Calculated properties

Calculations on the gas-phase dissociation SeHPh → SePh + H with ωB97M-V//ωB97X-D3(BJ) (remark: not checked against measurements) yield a bond dissociation energy D_0 of 3.00 eV. With B2GP-PLYP-D3(BJ)//ωB97X-D3(BJ), we obtain for gas-phase SF3 fragmenting into SF2 and atomic fluorine (remark: not checked against measurements) a bond dissociation energy D_0 of 2.43 eV. Calculations on the gas-phase dissociation SiH2(thf) → SiH2 + THF (thf: tetrahydrofuran) with CCSD(T)//ωB97X-D3(BJ) (remark: not checked against measurements) yield a bond dissociation energy D_0 of 0.93 eV. With r2SCAN-D4//ωB97X-D3(BJ), we obtain for the gas-phase dissociation GaCl3(C2H4) → GaCl3 + C2H4 (remark: not checked against measurements) a bond dissociation energy D_0 of 0.48 eV. With ωB97M-V//ωB97X-D3(BJ), we obtain for gas-phase CoS2 fragmenting into CoS and atomic sulfur (remark: not checked against measurements; a ground state's spin is unsure) a bond dissociation energy D_0 of 2.56 eV. With CCSD(T)//ωB97X-D3(BJ), we obtain for the gas-phase dissociation InMe(NEtMe) → In(NEtMe) + CH3 (remark: not checked against measurements) a bond dissociation energy D_0 of 0.74 eV. With ωB97M-V//ωB97X-D3(BJ), we obtain for gas-phase CuFCl fragmenting into CuCl and atomic fluorine (remark: not checked against measurements) a bond dissociation energy D_0 of 3.31 eV. With B2GP-PLYP-D3(BJ)//ωB97X-D3(BJ), we obtain for the gas-phase dissociation SeO2 → SeO + O (remark: not checked against measurements) a bond dissociation energy D_0 of 4.08 eV. With CCSD(T)//ωB97X-D3(BJ), we obtain for Co–NH2 bond cleavage in gas-phase Co(NH2) (remark: not checked against measurements) a bond dissociation energy D_0 of 2.96 eV. Calculations on the gas-phase dissociation BBr3(SMe2) → BBr3 + Me2S with ωB97M-V//ωB97X-D3(BJ) (remark: not checked against measurements) yield a bond dissociation energy D_0 of 0.82 eV. With PBE0-D3(BJ)//ωB97X-D3(BJ), we obtain for the gas-phase dissociation Ru(CO)4(NCMe) → Ru(CO)4 + MeCN (NCMe: acetonitrile) (remark: not checked against measurements) a bond dissociation energy D_0 of 0.88 eV. Calculations on the gas-phase dissociation Ni(CO)2(py) → Ni(CO)(py) + CO (py: pyridine) with ωB97M-V//ωB97X-D3(BJ) (remark: not checked against measurements) yield a bond dissociation energy D_0 of 1.05 eV. Calculations on the gas-phase dissociation Rh(EtCp)(CO)2 → Rh(CO)2 + EtCp with B2GP-PLYP-D3(BJ)//ωB97X-D3(BJ) (remark: not checked against measurements) yield a bond dissociation energy D_0 of 4.13 eV. With PBE0-D3(BJ)//ωB97X-D3(BJ), we obtain for the gas-phase dissociation Si(NH2)(NMe2)3 → Si(NH2)(NMe2)2 + NMe2 (remark: not checked against measurements) a bond dissociation energy D_0 of 4.00 eV. Calculations on gas-phase HOCO fragmenting into C(OH) and atomic oxygen (parent molecule: hydroxyformyl radical) with B2GP-PLYP-D3(BJ)//ωB97X-D3(BJ) (remark: not checked against measurements) yield a bond dissociation energy D_0 of 6.56 eV. Calculations on gas-phase CH2(SiCl3)2 fragmenting into SiCl3CHSiCl3 and atomic hydrogen (parent molecule: bis(trichlorosilyl)methane) with B2GP-PLYP-D3(BJ)//ωB97X-D3(BJ) (remark: not checked against measurements) yield a bond dissociation energy D_0 of 4.19 eV.